CrRh5Pt2 in I4/mmm by r2SCAN meta-GGA → resistivity times mean free path along worst axis 6.95 ×10⁻¹⁶ Ω m², spin polarisation of current 38 %
BaSrAs4 in Pm by r²SCAN+rVV10 → resistivity times mean free path along worst axis 506 ×10⁻¹⁶ Ω m²